First-principles data

With RPBE//rev-vdW-DF2, we obtain for the surface reaction AlH(N(CH3)3)(ads) → AlH(ads) + N(CH3)3(ads) on Ru(0001) an energy barrier for the surface reaction from the adsorbed initial state of 1.30 eV.
With r²SCAN+rVV10//rev-vdW-DF2, we obtain for the reaction Mo(cyclo[CCHCHCHCH])CpCl2* → MoCpCl2* + cyclo[CCHCHCHCH]* on Mo(110) (remark: the same calculation in rev-vdW-DF2 missed its lab check) an energy barrier for the surface reaction from the adsorbed initial state of 1.01 eV.
Calculations on cleavage of hydrogen from surface-bound CH2C(CH)CH2, with CH2C(C)CH2 and H both staying adsorbed, on θ-CuAl2(001) terminated by aluminum with RPBE//rev-vdW-DF2 (remark: the surface itself rearranges) yield an energy barrier for the surface reaction from the adsorbed initial state of 1.72 eV.
With r²SCAN+rVV10//rev-vdW-DF2, we obtain for the reaction BC* → B* + C* on Si-terminated tetragonal WSi2(112) (remark: the same calculation in rev-vdW-DF2 missed its lab check; the surface itself rearranges) an energy barrier for the surface reaction from the adsorbed initial state of 2.04 eV.
With rev-vdW-DF2, we obtain for CCN* dissociation into CN* and C* on the Ru/Si-terminated (110) surface of CsCl-type RuSi (remark: this method missed its lab check) an energy barrier for the surface reaction from the adsorbed initial state of 1.33 eV.
Calculations on the reaction AlCl2* → AlCl* + Cl* on Rh(211) with r²SCAN+rVV10//rev-vdW-DF2 (remark: the same calculation in rev-vdW-DF2 missed its lab check; the slab's lower magnetic state isn't used) yield an energy barrier for the surface reaction from the adsorbed initial state of 0.07 eV.
Calculations on the surface reaction Mo(C6H6)(NH3)(ads) → Mo(C6H6)(ads) + NH3(ads) on Mo/N-terminated β-Mo2N(001) with rev-vdW-DF2 (remark: this method missed its lab check; close to its periodic image, so may depend on the cell's size) yield an energy barrier for the surface reaction from the adsorbed initial state of 0.68 eV.
Calculations on CH3CH(CH3)NHCCH* → CH3CH(CH3)NCCH* + H* on Co/Si-terminated CoSi(100) with optB88-vdW//rev-vdW-DF2 (remark: the same calculation in rev-vdW-DF2 missed its lab check) yield an energy barrier for the surface reaction from the adsorbed initial state of 0.86 eV and a transition-state energy relative to the gas-phase reactant of -1.97 eV.
With RPBE//rev-vdW-DF2, we obtain for the elementary step CH2N* + * → HCN* + H* on Ir(111) (remark: the saddle is mainly another motion than the bond's breaking) an energy barrier for the surface reaction from the adsorbed initial state of 1.01 eV.
With r²SCAN+rVV10//rev-vdW-DF2, we obtain for the reaction Si2Cl6* → SiCl2SiCl3* + Cl* on Si-terminated CoSi2(111) (remark: the same calculation in rev-vdW-DF2 missed its lab check) an energy barrier for the surface reaction from the adsorbed initial state of 0.83 eV and a transition-state energy relative to the gas-phase reactant of 0.32 eV.
With RPBE//rev-vdW-DF2, we obtain for the reaction Ti(N(CH3)2)Cl* → TiCl* + N(CH3)2* on Si-terminated C49-TiSi2(021) (axes a < c < b) (remark: the top lies below the separated reactants or products) an energy barrier for the surface reaction from the adsorbed initial state of -0.02 eV.
With RPBE//rev-vdW-DF2, we obtain for CH2NH2* → CH2* + NH2* on Al-terminated RuAl(100) (remark: a stray imaginary mode, so a lower structure may lie near) an energy barrier for the surface reaction from the adsorbed initial state of 1.34 eV.
With RPBE//rev-vdW-DF2, we obtain for the elementary step CH2OH* + * → CHOH* + H* on W(110) an energy barrier for the surface reaction from the adsorbed initial state of 0.53 eV.
With RPBE//rev-vdW-DF2, we obtain for the reaction AlBrI* → AlI* + Br* on Al-terminated Al3Ta(110) an energy barrier for the surface reaction from the adsorbed initial state of 0.45 eV.
Calculations on the elementary step BC* → C* + B* over the silicon-terminated (10-12) facet of TaSi2 with optB88-vdW//rev-vdW-DF2 (remark: the same calculation in rev-vdW-DF2 missed its lab check) yield an energy barrier for the surface reaction from the adsorbed initial state of 1.56 eV.
With optB88-vdW//rev-vdW-DF2, we obtain for the elementary step SiCl2* + * → SiCl* + Cl* on Ni(111) (remark: the same calculation in rev-vdW-DF2 missed its lab check) an energy barrier for the surface reaction from the adsorbed initial state of 0.14 eV and a transition-state energy relative to the gas-phase reactant of -2.66 eV.
With r²SCAN+rVV10//rev-vdW-DF2, we obtain for the reaction (Cp)* → CHCHCHCHCH* on Si-terminated hexagonal MoSi2(10-11) (remark: the same calculation in rev-vdW-DF2 missed its lab check) an energy barrier for the surface reaction from the adsorbed initial state of 1.02 eV.
Calculations on dissociation of H from adsorbed SiH2OC(CH3)(CHC(CH3)(O)), leaving SiHOC(CH3)(CHC(CH3)(O))* with H* also adsorbed, on the Si-terminated (111) facet of NiSi2 with RPBE//rev-vdW-DF2 yield an energy barrier for the surface reaction from the adsorbed initial state of 0.49 eV.
With r²SCAN+rVV10//rev-vdW-DF2, we obtain for AlF2I* dissociation to AlF2* + I* on the (110) face of the γ phase of TiAl, Al-terminated (remark: the same calculation in rev-vdW-DF2 missed its lab check; the slab's lower magnetic state isn't used; the top lies below the separated reactants or products) an energy barrier for the surface reaction from the adsorbed initial state of 0.30 eV and a transition-state energy relative to the gas-phase reactant of -2.25 eV.
Calculations on the dissociation of SiCl2OCH(CH2N(CH3)2)(CH3)* into dmap* and SiCl2* on Ni/Si-terminated NiSi(111) (dmap: 1-dimethylamino-2-propoxide) with rev-vdW-DF2 (remark: this method missed its lab check) yield an energy barrier for the surface reaction from the adsorbed initial state of 0.43 eV.
With RPBE//rev-vdW-DF2, we obtain for the reaction C2H6* → 2 CH3* on N-terminated ε-TaN(10-11) an energy barrier for the surface reaction from the adsorbed initial state of 2.06 eV and a transition-state energy relative to the gas-phase reactant of 2.04 eV.